Relaxed structures from a DFT study of the aqueous cleavage of the Si-H bond of SiH3-H by water (helped by H3PO4); 3 further explicit waters

They can include metastable forms and fragments. Learned potentials proposed many of the starting structures.

The reactants' complex (15 H, 8 O, 1 P and 1 Si atoms, singlet), relaxed in B3LYP-D4 in a continuum of water:
25
pbc="F F F"
Si -0.581 3.726 1.059
H -1.987 3.257 1.079
O 1.304 -2.224 -2.364
O -0.678 0.453 2.18
P -1.547 -0.403 1.187
O -1.409 0.197 -0.266
O -0.827 -1.803 1.17
O -2.966 -0.416 1.604
O 1.82 0.562 1.455
O -0.876 -3.221 -0.98
O 1.056 0.221 -1.17
H -0.555 5.163 0.684
H 0.023 3.57 2.404
H 0.197 2.953 0.064
H 1.234 -2.221 -3.332
H 2.119 -2.717 -2.172
H 0.314 0.489 1.958
H -0.473 0.232 -0.641
H -0.898 -2.354 0.312
H 1.697 0.412 0.487
H 2.336 -0.196 1.77
H -0.13 -2.9 -1.54
H -1.676 -3.08 -1.51
H 1.283 0.929 -1.793
H 1.223 -0.631 -1.645

The products' complex (15 H, 8 O, 1 P and 1 Si atoms, singlet), relaxed in B3LYP-D4 in a continuum of water:
25
pbc="F F F"
Si 1.036 -3.476 -1.986
H -0.425 4.032 0.807
O 0.723 -1.976 -1.343
O -0.873 -1.446 0.691
P -0.875 -0.001 1.062
O 0.538 0.527 1.515
O -1.385 0.932 -0.099
O -1.821 0.28 2.267
O -1.937 2.695 3.174
O 2.411 -0.104 -0.174
O -0.301 0.375 -2.396
H 1.974 -3.254 -3.108
H -0.214 -4.104 -2.481
H 1.655 -4.362 -0.97
H 0.096 -1.881 -0.566
H -1.853 1.235 2.626
H -1.368 3.264 2.628
H 1.296 0.323 0.866
H -0.986 0.74 -1.017
H -1.569 2.762 4.07
H 2.603 0.616 -0.796
H 1.941 -0.787 -0.706
H 0.194 3.899 1.23
H -0.956 0.215 -3.094
H 0.095 -0.505 -2.201
